{"formula": "C3 Nb2 Ta1", "sg": "#155", "case": "+3% uniaxial strain along [0001]", "xc": "PBE", "DOS near E_F (about ±0.2 eV) [states/eV per atom]": 0.821}
{"formula": "Al1 Ga1 P2", "sg": "#8", "case": "+0.8% biaxial strain in the (001) plane", "xc": "GFN1-xTB (tight binding)", "volume per atom [A^3/atom]": 22.1}